Simulation summary

Within r²SCAN+SOC, electrons in K2PtAs2 (space group Cmcm) (remark: The undoped crystal's own electrons and holes change the coefficient by 10 μV/K or more up to 10¹⁸ per cm³ at 300 K, up to 10²⁰ at 600 K and up to 10²⁰ at 900 K, and the second set's often at heavier doping and lower temperature too. Those values, of which some even have their sign reversed, hang on the gap, and on giving electrons and holes the same relaxation time. r2SCAN usually makes a gap too narrow. HSE06 gives these bands a gap of 0.86 eV) is found to have a Seebeck coefficient at 300 K and a carrier concentration of 1e+18 cm⁻³ of -547 μV/K, a Seebeck coefficient at 300 K and a carrier concentration of 1e+19 cm⁻³ of -458 μV/K, a Seebeck coefficient at 300 K and a carrier concentration of 1e+20 cm⁻³ of -264 μV/K and a Seebeck coefficient at 300 K and a carrier concentration of 1e+21 cm⁻³ of -82 μV/K.
Holes in Ba5OSe4 (space group I4) was studied in HSE06+SOC, where its Seebeck coefficient at 300 K and a carrier concentration of 1e+18 cm⁻³ equals 528 μV/K, its Seebeck coefficient at 300 K and a carrier concentration of 1e+19 cm⁻³ equals 335 μV/K, its Seebeck coefficient at 300 K and a carrier concentration of 1e+20 cm⁻³ equals 173 μV/K and its Seebeck coefficient at 300 K and a carrier concentration of 1e+21 cm⁻³ equals 73 μV/K.